DFT results

## monoclinic ordered Sn0.25Ge0.75Se0.5S0.25Te0.25 (Pm)
LDA results
calculated band gap: 0.5 eV

## tetragonal ordered Mg0.5Cd0.5GeP2 (I-4)
HISS results
calculated band gap: 2.4 eV